Calculated properties

r2SCAN+rVV10 gives tetragonal Sr4As2N (I4/mmm) a unscreened plasma energy of free electrons of 2.19 eV, a least unscreened plasma energy over polarisations of 1.38 eV, a lowest plasmon of 1.22 eV, a width of clear window above plasmon of 0.00 eV, a sunlight absorbed by an opaque piece of 73 % and a daylight through a 10 nm film of 84 %.